At the r2SCAN+rVV10 level, a film of P-AuBr (001) on tetragonal GeO₂ (100) shows a work of separation of 0.19 J/m², a shortest interatomic distance across the interface of 3.24 Å and a dipole potential step across the interface of -0.28 eV.
According to r2SCAN+rVV10, a film of tetragonal Sr₂Nb₅O₉ (001) on orthorhombic LaYO₃ (100) has a shortest interatomic distance across the interface of 2.02 Å and a dipole potential step across the interface of 0.35 eV.
At the r2SCAN+rVV10 level, the NiAl (110)–polar orthorhombic hafnia-type HfO₂ (110) interface shows an interfacial separation of 1.97 Å.
According to r²SCAN, the crystalline W₃Ir/a-HfSiO₄ interface, with 4.5 O/nm² at the interface (remark: a learned potential made the glass; this method failed its lab check) has an effective workfunction Φ_eff of 4.878 eV.
According to r²SCAN, the crystalline ReRu/a-HfO₂ interface, with 7 O/nm² at the interface (remark: a learned potential made the glass; this method failed its lab check) has an effective workfunction Φ_eff of 5.165 eV.
At the r2SCAN+rVV10 with HSE06 band edges level, orthorhombic Si₂CN₄ (100)/rock-salt LiI (110) shows a valence-band offset (Si₂CN₄ minus LiI) of -1.42 eV and a conduction-band offset (Si₂CN₄ minus LiI) of -0.61 eV.
At the r2SCAN+rVV10 with HSE06 band edges level, the Al (111)–BP (110) interface shows a Schottky barrier Φ_n of 1.27 eV.
At the r²SCAN level, the Nb₃Ga/Si (100) interface shows a specific interfacial energy of 0.35 J/m².
According to r2SCAN+rVV10, the Pd (111)–YF₃ (111) interface (remark: this method failed a lab check: a work of adhesion's change between two substrates) has a work of separation of 0.63 J/m², a W_adh (upper limit 2 × metal surface energy) of 0.63 J/m² and a Young–Dupré contact angle of 132 deg.
At the r2SCAN+rVV10 level, the In (101)–C54-type TiSi₂ (111) interface shows a work of separation of 1.20 J/m², a W_adh (upper limit 2 × metal surface energy) of 1.03 J/m², a Young–Dupré contact angle of 0 deg and an interfacial separation of 1.87 Å.
At the r2SCAN+rVV10 level, a film of orthorhombic CrB (010) on tetragonal CdZnTe₂ (100) [zincblende (110)] shows a shortest interatomic distance across the interface of 2.24 Å and a dipole potential step across the interface of -0.14 eV.
At the r2SCAN+rVV10 with HSE06 band edges level, a bcc Cr (100)/hexagonal BN (0001) Schottky contact (remark: this method failed a lab check: a barrier's change between two metals on one substrate) shows a Schottky barrier Φ_n of 1.35 eV and a Schottky barrier Φ_p of 4.16 eV.
According to r2SCAN with HSE06 band edges, the GdSi/Si (110) interface, with Se segregated at the interface (remark: this method failed its lab check; 4f levels left out) has a Schottky barrier Φ_n of 0.47 eV and a Schottky barrier Φ_p of 0.65 eV.
According to r2SCAN with hybrid band edges, an a-Sc₀.₆Zr₀.₄O₁.₂₄N₀.₃₁ gate dielectric on GaN (remark: a learned potential made the glass) has a VBO (barrier for holes) of 0.005 eV.
At the r2SCAN+rVV10 level, a film of orthorhombic NiSi (111) on SnSe (100) (Pnma) shows a shortest interatomic distance across the interface of 2.37 Å and a dipole potential step across the interface of 0.52 eV.
According to r2SCAN+rVV10, the Co (0001)–polar orthorhombic hafnia-type ZrO₂ (110) interface (remark: this method failed a lab check: a work of adhesion's change between two substrates) has a work of separation of 1.68 J/m², a W_adh (upper limit 2 × metal surface energy) of 1.68 J/m² and a Young–Dupré contact angle of 110 deg. Experiment gives Co on ZrO2 a work of adhesion of 1.26 J/m² (liquid metal, in Ar + H2, sessile drop contact angle).
According to r²SCAN, TiAl2 on β-Ga2O3(001) has a specific interfacial energy of -1.85 J/m².
According to r2SCAN+rVV10, a film of cubic GeTe (111) on cubic Mg₂Sn (111) has a work of separation of 0.87 J/m², a shortest interatomic distance across the interface of 2.62 Å and a dipole potential step across the interface of 1.32 eV.
At the r2SCAN+rVV10 level, P63/mmc Ti2AlN(0001) on R-3m Ba3V2O8(0001) shows a shortest interatomic distance across the interface of 2.03 Å and a dipole potential step across the interface of 4.36 eV.
According to r2SCAN+rVV10, a film of rhombohedral Al₂O₃ (0001) on monolayer WS₂ (remark: an idealized interface; this method failed its lab check) has an inverse interface capacitance 1/C_i (ions frozen) of 4.5 m²/F and a ΔEOT in the optical (ion-clamped) limit of 1.6 Å.
At the r2SCAN+rVV10 with HSE06 band edges level, Pnma Mg2SiO4(101) on I4/mmm Ba2ZnN2(001) shows a valence-band offset (Mg₂SiO₄ minus Ba₂ZnN₂) of -3.25 eV and a conduction-band offset (Mg₂SiO₄ minus Ba₂ZnN₂) of 2.34 eV.
According to r²SCAN, the VZn₃/4H-SiC (0001̄) interface has a specific interfacial energy of 1.78 J/m².
At the r²SCAN level, the Nb₃Ga₂/N-terminated diamond (100) interface shows a specific interfacial energy of 2.87 J/m².
According to r2SCAN+rVV10 with HSE06 band edges, a tetragonal Ta₂Si (101)/orthorhombic GeSe (100) Schottky contact (remark: this method failed a lab check: a barrier's change between two metals on one substrate) has a Schottky barrier Φ_n of 0.52 eV and a Schottky barrier Φ_p of 0.81 eV.
According to r2SCAN with HSE06 band edges, ScNi2Ga on CdZnTe2(001) (remark: this method failed its lab check) has a Schottky barrier Φ_n of 0.25 eV and a Schottky barrier Φ_p of 1.23 eV.
According to r2SCAN+rVV10, a film of cubic Lu₂O₃ (100) on cubic SrO (100) has a work of separation of 1.36 J/m², a shortest interatomic distance across the interface of 2.06 Å and a dipole potential step across the interface of 0.06 eV.
According to r2SCAN+rVV10, a film of orthorhombic SiS₂ (100) on orthorhombic SrCaSi (001) has a work of separation of 0.48 J/m², a shortest interatomic distance across the interface of 2.25 Å and a dipole potential step across the interface of 1.16 eV.
According to HSE06+SOC, the In₀.₅₆₂₅Al₀.₄₃₇₅As₀.₈₁₂₅Sb₀.₁₈₇₅/GaSb interface, pseudomorphic on GaSb(001) has a conduction-band offset (GaSb minus In₀.₅₆₂₅Al₀.₄₃₇₅As₀.₈₁₂₅Sb₀.₁₈₇₅) of 0.344 eV, a valence-band offset (In₀.₅₆₂₅Al₀.₄₃₇₅As₀.₈₁₂₅Sb₀.₁₈₇₅ minus GaSb) of -0.549 eV, a calculated energy gap of In₀.₅₆₂₅Al₀.₄₃₇₅As₀.₈₁₂₅Sb₀.₁₈₇₅ of 0.795 eV and a calculated energy gap of GaSb of 0.589 eV.
According to r2SCAN+rVV10, RuAl(110) on LaScO3(001) (orthorhombic perovskite structure) (remark: this method failed a lab check: a work of adhesion's change between two substrates) has a work of separation of 1.63 J/m², a W_adh (upper limit 2 × metal surface energy) of 1.63 J/m² and a Young–Dupré contact angle of 113 deg.
At the a dielectric-dependent hybrid+SOC level, the BaSn0.5Hf0.5O3/Pb0.5Ca0.5HfO3 interface, pseudomorphic on BaSn0.5Hf0.5O3(001) (remark: this method failed a lab check: barrier for electrons) shows a conduction-band offset (Pb0.5Ca0.5HfO3 minus BaSn0.5Hf0.5O3) of -0.716 eV.
At the r2SCAN+rVV10 with HSE06 band edges level, tetragonal Li₂CN₂ (100)/trigonal SrGeTeO₆ (112̄2) shows a valence-band offset (Li₂CN₂ minus SrGeTeO₆) of 2.93 eV and a conduction-band offset (Li₂CN₂ minus SrGeTeO₆) of 2.60 eV.
At the r²SCAN level, the V₅Si₃/SiGe (100) interface shows a specific interfacial energy of 1.71 J/m².